Simulation summary

Ti6Ru5Ir intermetallic in Immm, (001) surface plane, 19.4 Å film | r²SCAN+SOC (remark: doubtful: it includes the strain energy of another functional's geometry) | surface energy γ 2.68 J/m²
Ag2Cu3 intermetallic in I4/mmm, (101) surface plane, 8.2 Å film | PBEsol | surface energy γ 1.53 J/m²
Y4SeS2 in R-3m, (10-11) surface, 13.3 Å film | HSE06 (remark: doubtful: it includes the strain energy of another functional's geometry) | surface energy γ 1.06 J/m²
inverse Heusler AlCoFe2, (110) surface plane, 4.0 Å film | PET-OMat-S (machine-learned potential) | surface energy γ 2.14 J/m²
AuSn2Sb (gold tin antimonide) in R-3m, (10-10) surface plane, 7.3 Å film | r2SCAN | surface energy γ 0.39 J/m²
NbW4Mo in P3m1, (11-20) surface, 4.5 Å film | PBEsol | surface energy γ 3.26 J/m²
IrZnGa intermetallic in P-62m, (10-10) surface plane, 20.5 Å film | r2SCAN | surface energy γ 1.50 J/m²
θ-Al2Cu in I4/mcm, (101) surface, 9.4 Å film | PBEsol | surface energy γ 1.32 J/m²
Zr2MoGe6 (zirconium molybdenum germanide) in C222, (001) surface plane, 20.6 Å film | HSEsol (remark: doubtful: it includes the strain energy of another functional's geometry) | surface energy γ 1.77 J/m²
barium aluminum sulfide (BaAl2S4) in I422, (100) surface plane, 15.3 Å film | BEEF-vdW (remark: doubtful: it includes the strain energy of another functional's geometry) | surface energy γ 0.29 J/m²
Pd6Au5Al intermetallic in Immm, (001) surface plane, 12.4 Å film | r2SCAN | surface energy γ 1.23 J/m²
okayamalite (Ca2B2SiO7), (100) surface plane, 10.6 Å film | HSE06 | surface energy γ 0.85 J/m²